DFT results

the gas-phase dissociative ionization e⁻ + InBr3(CO) → InBr2(CO) + Br⁺ + 2 e⁻ | r2SCAN-D4//ωB97X-D3(BJ) (remark: not checked against measurements) | reaction threshold energy from thermochemistry at 0 K: 15.08 eV
gas-phase DEA pathway of GeO(OH) with GeO⁻ as the ionic fragment and OH as the neutral fragment | r2SCAN-D4//ωB97X-D3(BJ) (remark: not checked against measurements) | reaction threshold energy from thermochemistry at 0 K: 1.42 eV